Calculated properties

We ran mTASK on C₆H₄ClNO (P2₁) (+1% (100) biaxial strain) (remark: doubtful) and found that its hole effective mass (harmonic mean over directions) is 4.300 m_0.